DFT results

When a Mg atom occupying a Si lattice site in 4H-silicon carbide (4H, Si(k) site, q = -2, defect concentration 1×10²⁰ cm⁻³, T = 300 K, RTA, free-carrier scattering neglected) is calculated with r2SCAN + T-matrix and Boltzmann transport (remark: this method missed its lab check on dopants that give free carriers; the defect's scattering is probably a little low), the frequency at which the cumulative κ_L reaches 50% of its total is 3.9 THz and the phonon MFP at 50% thermal conductivity accumulation is 1000 nm.